First-principles data

According to r2SCAN+rVV10, AuCs₆I₂Br₃ (C2/m) has a mean Bader basin volume (Cs) of 41.4 Å³, a mean Bader basin volume (Au) of 54.2 Å³, a mean Bader basin volume (I) of 62.1 Å³ and a mean Bader basin volume (Br) of 49.1 Å³. At the r2SCAN level, CoCu₇Sr₂Ba₆O₂₄ (Pmm2) shows a mean Bader basin volume (Ba) of 20.1 Å³, a mean Bader basin volume (Sr) of 15.2 Å³, a mean Bader basin volume (Cu) of 7.6 Å³, a mean Bader basin volume (Co) of 6.7 Å³ and a mean Bader basin volume (O) of 11.6 Å³. At the r2SCAN level, Au₂Ca (P6₃/mmc) shows a mean Bader basin volume (Ca) of 13.7 Å³ and a mean Bader basin volume (Au) of 27.0 Å³. At the r2SCAN+rVV10 level, Sr₂SbAs₂ (P4/mbm) shows a mean Bader basin volume (Sr) of 19.1 Å³, a mean Bader basin volume (Sb) of 34.7 Å³ and a mean Bader basin volume (As) of 32.4 Å³. At the r2SCAN+rVV10 level, PuS₂Cl₂ (C2/m) shows a mean Bader basin volume (Pu) of 17.9 Å³, a mean Bader basin volume (S) of 27.0 Å³ and a mean Bader basin volume (Cl) of 29.4 Å³. At the r2SCAN+rVV10 level, HgSrK₂Cl₆ (R3) shows a mean Bader basin volume (K) of 22.3 Å³, a mean Bader basin volume (Sr) of 18.6 Å³, a mean Bader basin volume (Hg) of 19.8 Å³ and a mean Bader basin volume (Cl) of 35.4 Å³. According to r2SCAN+rVV10, SnHf₄Te₅ (C2/m) has a mean Bader basin volume (Hf) of 15.6 Å³, a mean Bader basin volume (Sn) of 30.9 Å³ and a mean Bader basin volume (Te) of 37.5 Å³. According to r2SCAN, MnFe2Pt5 (Cmmm) has a mean Bader basin volume (Mn) of 9.9 Å³, a mean Bader basin volume (Fe) of 9.9 Å³ and a mean Bader basin volume (Pt) of 17.3 Å³. According to r2SCAN, In₅Ag₃La₂ (Cmc2₁) has a mean Bader basin volume (La) of 24.1 Å³, a mean Bader basin volume (Ag) of 23.6 Å³ and a mean Bader basin volume (In) of 25.0 Å³. According to r2SCAN+rVV10, ordered AgInSe₁.₅S₀.₅ (C2) has a mean Bader basin volume (Ag) of 23.0 Å³, a mean Bader basin volume (In) of 20.5 Å³, a mean Bader basin volume (Se) of 32.2 Å³ and a mean Bader basin volume (S) of 27.7 Å³. At the r2SCAN level, Sc3HfIr4 (I4/mmm) shows a mean Bader basin volume (Sc) of 9.5 Å³, a mean Bader basin volume (Hf) of 12.2 Å³ and a mean Bader basin volume (Ir) of 23.5 Å³. At the r2SCAN level, TiSc₅N₆ (C2/m) shows a mean Bader basin volume (Sc) of 8.6 Å³, a mean Bader basin volume (Ti) of 7.9 Å³ and a mean Bader basin volume (N) of 13.5 Å³.